Computed values

Task: estimate the harmonic transition-state theory on r2SCAN+rVV10//rev-vdW-DF2 result for the reaction RuF* → Ru* + F* on Ru(0001) precovered with 7.9 SiF per nm² (1.02 nm² cell) (remark: the same calculation in rev-vdW-DF2 missed its lab check on clean surfaces' barriers; the layer rearranges into a lower form than its reference; the layer has a lower arrangement that the search missed; the barrier may be too high, as the path starts above the reactants' lowest state; counts from the reactant's rearranged layer; the top may be too high, as its layer is in a higher form than the reactant's; the search may have missed a lower arrangement of the layer; a lower path, on which other bonds change too, may exist).
Answer: log10 of the forward rate constant in s⁻¹ (200 °C) -7.7, log10 of the forward rate constant in s⁻¹ (300 °C) -4.2 and log10 of the forward rate constant in s⁻¹ (400 °C) -1.7

Task: estimate the harmonic transition-state theory on RPBE//rev-vdW-DF2 result for the reaction CH3C(CH)OH* → CH3C(CH)O* + H* on Ir(211) (remark: the barrier may be too low, as DFT didn't follow the whole path).
Answer: log10 of the forward rate constant in s⁻¹ (200 °C) 9.7, log10 of the forward rate constant in s⁻¹ (300 °C) 10.4, log10 of the forward rate constant in s⁻¹ (400 °C) 10.8 and log10 of the backward rate constant in s⁻¹ (300 °C, per site at unit coverages) 4.6